GGA-PBE run on AlIn2P2As (space group Imm2) finished: mean electron effective mass = 0.09 m_e
r²SCAN run on GaAlYLaO6 (space group R3), (0001)-plane biaxial strain: -1.5% finished: mean electron effective mass = 3.82 m_e
rev-vdW-DF2 run on SnPbI4 (space group R-3m) finished: mean electron effective mass = 0.33 m_e
RPBE run on Ga4Al4Sb3As5 (space group Pm) (remark: doubtful: the gap is so narrow that the bands may be inverted) finished: mean electron effective mass = 0.08 m_e
GGA-PBEsol run on IrLiCs2C6N6 (space group Fm-3m), (001)-plane biaxial strain: +1.2% finished: mean electron effective mass = 0.56 m_e
r²SCAN run on SiO2 (space group P6422), (0001)-plane biaxial strain: -1.6% finished: mean electron effective mass = 0.53 m_e; vs measured: SiO2 (amorphous): electron mass = 0.5 m_e (film, tunnelling effective mass, thermally grown thin oxide, Fowler-Nordheim tunnelling)
revPBE run on InGaO3 (space group Cm), +2% uniaxial strain along [010] finished: mean electron effective mass = 0.19 m_e
optB88-vdW run on Mo2W2S5Se3, nanosheet, uniaxially strained in-plane by +1.2%, normal to a shortest lattice vector finished: mean electron effective mass = 0.44 m_e
GGA-PBE run on 15R-ZnS (space group R3m) finished: mean electron effective mass = 0.17 m_e; vs measured: ZnS (phase not stated): electron mass = 0.28 m_e (300 K)
WC run on ordered Zr1.5Hf1.5N4 (space group R-3m) finished: mean electron effective mass = 0.24 m_e
GFN1-xTB (tight binding) run on MoWS2Se2 (space group P-6m2) (remark: doubtful: it relaxed to a cell whose proportions differ from the given one's by over 8%) finished: mean electron effective mass = 0.83 m_e
GGA-PBEsol run on Zr3SiO8 (space group Pmmm) finished: mean electron effective mass = 0.90 m_e
GGA-PBE run on Hf2ZrO6 (space group C222) finished: mean electron effective mass = 0.62 m_e
GGA-PBE run on Mg4S2SeTe (space group P3m1) finished: mean electron effective mass = 0.23 m_e
GGA-PBEsol run on SiP, nanosheet, both in-plane lattice constants changed by -1% (remark: doubtful: the result may have an error that comes from the set-up or the analysis) finished: mean electron effective mass = 0.35 m_e
GGA-PBE run on SrPbSn2O6 (space group I-42m) finished: mean electron effective mass = 0.44 m_e
GGA-PBEsol run on Pb7Bi4Se13 (space group C2/m), +0.5% uniaxial strain along [100] finished: mean electron effective mass = 0.14 m_e
GGA-PBEsol run on Al4YN5 (space group I4/mmm) finished: mean electron effective mass = 0.17 m_e
r²SCAN+D3(BJ) run on PtSnS4 (space group P3m1) finished: mean electron effective mass = 0.53 m_e
GGA-PBEsol run on LuNbO4 (space group P-4m2) (remark: doubtful) finished: mean electron effective mass = 0.59 m_e
r²SCAN+SOC run on ordered Cs0.5Li1.5S (space group P-3m1) finished: mean electron effective mass = 0.44 m_e
rev-vdW-DF2 run on GeBi4Te7 (space group P-3m1), (0001)-plane biaxial strain: +3% (remark: doubtful: the gap is so narrow that the bands may be inverted) finished: mean electron effective mass = 0.11 m_e; vs measured: GeBi4Te7 (P-3m1): electron mass = 0.27 m_e (298 K, conductivity mass, strongly degenerate n-type, plasma-edge reflectivity)
revPBE run on cubic perovskite ZrBaO3, +2.4% strain along the [111] axis, no transverse cell relaxation finished: mean electron effective mass = 0.52 m_e
rev-vdW-DF2 run on ZnCd2F6 (space group Immm) finished: mean electron effective mass = 0.37 m_e